Calculated properties

| Crystal | Space group | Method | Electronic permittivity by r2SCAN |
|---|---|---|---|
| trigonal CdSn₄Te₅ | P3m1, No. 156 | r²SCAN | 23.11 |
| orthorhombic CH₂BN | Pmm2, No. 25 | r²SCAN | 3.22 |
| orthorhombic K₃TeSe₂Cl | Amm2, No. 38 | r²SCAN | 3.66 |
| chalcopyrite ZnGeSb₂ | - | r²SCAN | 18.37 |